Calculations on a complex of a tin atom occupying a zinc lattice site and a copper atom occupying a zinc lattice site in B4 zinc(II) oxide (charge +2, spin 1/2, about C1 symmetry, nucleus: Zn with 4 O at 1.93 to 2.06 Å, 3.32 Å from the atom with the most spin) with PBEsol on HSE06 geometries yield a quadrupole coupling constant of ⁶⁷Zn of 19.0 MHz and a Voronoi spin population of the atom of 0.004 electrons.